Crystal & Symmetry & Case & Functional & Remark & Result \\
\hline
zinc blende BN & - & titanium-for-boron substitution (Ti_B), charge +1, atom: B with 4 N at 1.53 to 1.57 Å, 2.6 Å from the defect & r2SCAN ΔSCF & such values missed their lab check, which had only other elements & B 1s BE shift vs. pristine crystal 0.80 eV; B 1s initial-state CLS vs. defect-free bulk 0.83 eV; final-state relaxation contribution to the B 1s BE shift from the perfect-lattice value -0.03 eV \\
hexagonal GaN & - & boron–fluorine complex (B_Ga–F_i), charge -1, atom: B with 1 F at 1.37 Å and 3 N at 1.63 Å, part of the defect & r2SCAN ΔSCF & such values missed their lab check, which had only other elements & ΔEB(B 1s) relative to B_Ga (q = 0) -0.11 eV; initial-state component of the B 1s XPS chemical shift, referenced to boron substituting for gallium in the 0 charge state -0.54 eV; B 1s XPS shift due to final-state effects (referenced to boron substituting for gallium in the 0 charge state) 0.43 eV \\
Ir(111), with a quarter layer of O in fcc hollows (2×2) & - & B atom (in B2H4; bonded to 2 H and B, and to O and Ir of the surface) of reacted B2H6 (split into B2H4 (on Ir and O) and 2 × H (on Ir)), coverage 0.98 per nm² & r2SCAN ΔSCF on r2SCAN+rVV10 geometries & not checked against measurements; other products may be lower & EB(B 1s) + Φ(adsorbate-free surface) − EB(B 1s, B bonded to 4 H and B in B2H6 gas) -1.23 eV; initial-state component of the B 1s binding-energy shift with respect to B bonded to 4 H and another B in the free B2H6 molecule (vacuum-referenced by adding the adsorbate-free surface's work function) 2.11 eV; core-hole screening contribution to the B 1s XPS shift from B coordinated to 4 H and B in B2H6 vapor with the pre-adsorption surface work function added -3.34 eV \\
cubic BAs & - & germanium-for-boron substitution (Ge_B), charge +1, atom: B with 4 As at 2.05 to 2.08 Å, 3.4 Å from the defect & HSE06 ΔSCF on r2SCAN geometries & such values missed their lab check, which had only other elements & B 1s BE shift vs. pristine crystal 0.45 eV \\
beta-Si3N4 & P63/m & B on Si's site next to interstitial H, charge 0, atom: B with 3 N at 1.47 to 1.52 Å, part of the defect & HSE06 ΔSCF on r2SCAN geometries & such values missed their lab check, which had only other elements & ΔEB(B 1s) relative to B_Si (q = -1) 0.71 eV \\
α-cristobalite SiO2(101) surface with 4.9 single silanol groups per nm² & - & B atom (in B2H5; bonded to 4 H and B) of the adsorbed product of the step O-H* + B2H6 → O-B2H5* + H2, coverage = 0.61/nm2 & PBEsol ΔSCF on r2SCAN+rVV10 geometries & not checked against measurements; the product may have lower forms & B 1s core-electron binding energy shift (ΔCEBE) relative to B bound to 4 H and B in an isolated B2H6 molecule -1.31 eV \\
4H-SiC & P6_3mc & boron–fluorine complex (B_Si–F_i), 4H polytype, charge 0, on the Si site with 4 C at 1.89 to 1.90 Å, atom: B with 1 F at 1.52 Å and 3 C at 1.67 to 1.72 Å, part of the defect & HSE06 ΔSCF on r2SCAN geometries & such values missed their lab check, which had only other elements & ΔEB(B 1s) relative to B_Si (q = -1) 1.56 eV \\
bare, unpassivated (-111) surface of the monoclinic polymorph of HfO2 & - & B atom (bonded to 4 H and B; one of 2 alike) of intact adsorbed B2H6, coverage = 0.76/nm2 & r2SCAN ΔSCF on r2SCAN+rVV10 geometries & not checked against measurements; at best metastable, as a reacted form is lower & B 1s core-electron binding energy shift (ΔCEBE) relative to B bound to 4 H and B in an isolated B2H6 molecule -0.76 eV; B 1s chemical shift in the initial-state approximation, referenced to boron bonded to 4 H and one B in the free B2H6 molecule 0.77 eV; B 1s BE shift due to final-state effects (ref. B bound to 4 H and B in B2H6 vapour) -1.53 eV \\
clean (0001) face of Al2O3 in the alpha phase & - & B atom (bonded to 3 F, and to O of the surface) of intact adsorbed BF3, coverage = 0.73/nm2 & PBEsol ΔSCF on r2SCAN+rVV10 geometries & not checked against measurements; partly dissociated, with a bond stretched by over 18% & B 1s XPS peak shift in binding energy, referenced to B with 3 bonded F neighbours in BF3 vapour -3.18 eV \\
2H-AlN & - & boron–vacancy complex (B_Al–V_N), charge -1, atom: B with 2 N at 1.54 to 1.55 Å and 2 Al at 2.30 to 2.38 Å, part of the defect & PBEsol ΔSCF on r2SCAN geometries & such values missed their lab check, which had only other elements & ΔEB(B 1s) relative to B_Al (q = 0) -2.28 eV \\
bare Ru(0001) & - & B atom (bonded to 3 H, and to 3 Ru of the surface) of intact adsorbed BH3, coverage 0.99 per nm² & PBEsol ΔSCF on r2SCAN+rVV10 geometries & not checked against measurements & work-function-corrected B 1s binding energy shift vs. B with 3 bonded H neighbours in BH3 vapour (Φ of the adsorbate-free surface added) -4.00 eV \\
bare W(110) & - & B atom (bonded to 4 H and B, and to 2 W of the surface) of intact adsorbed B2H6, coverage 0.88 per nm² & r2SCAN ΔSCF on r2SCAN+rVV10 geometries & not checked against measurements; partly dissociated, with a bond stretched by over 18%; at best metastable, as a reacted form is lower & EB(B 1s) + Φ(adsorbate-free surface) − EB(B 1s, B bonded to 4 H and B in B2H6 gas) -1.51 eV; initial-state component of the B 1s binding-energy shift with respect to B bonded to 4 H and another B in the free B2H6 molecule (vacuum-referenced by adding the adsorbate-free surface's work function) 2.24 eV; core-hole screening contribution to the B 1s XPS shift from B coordinated to 4 H and B in B2H6 vapor with the pre-adsorption surface work function added -3.75 eV \\